{"formula": "Li2YLuS4", "sg": "I-4m2", "xc": "DFT-r2SCAN", "reciprocal of the direction-averaged inverse hole effective mass [m0]": 0.594, "VRH shear modulus G [GPa]": 41.75, "E_Hill [GPa]": 101.6, "highest Gamma-point phonon wavenumber of the calculated cell [cm⁻¹]": 305.5, "LiLuS2–LiYS2 mixing energy (I41/amd endmembers as reference) [meV atom⁻¹]": 2.238, "νH": 0.217}